Simulation summary

DD-PBE0 on HSE06 geometries predicts that Au on C's site in C (Fd-3m) (charge -1, spin 1, about C3v symmetry, nucleus: C with 3 C at 1.47 to 1.50 Å and 1 Au at 1.91 Å, 1.91 Å from the atom with the most spin, mean of 3 alike) has an isotropic ¹³C hyperfine coupling constant of 20.7 MHz, a dipolar ¹³C hyperfine coupling constant T (A∥ = a_iso + 2T) of 18.9 MHz and a Voronoi atomic spin population ρ of 0.308 electrons.

DFT-HSE06 gives a Mg dopant on a Si site next to a C antisite on the Si site in 4H-SiC (P63mc, #186) (4H polytype, charge 0, spin 1, on the hexagonal site of Si and the quasi-cubic site of Si, about C1 symmetry, nucleus: C with 3 Si at 1.85 to 1.86 Å, with the most spin) (remark: the ground state is unsure) an isotropic ¹³C hyperfine coupling constant of 47.2 MHz, a dipolar ¹³C hyperfine coupling constant T (A∥ = a_iso + 2T) of 30.0 MHz, a Voronoi atomic spin population ρ of 0.730 electrons, a s-projected spin magnetization within the atom's PAW sphere of 0.026 electrons and a spin-up minus spin-down p occupation in the atom's PAW sphere of 0.368 electrons.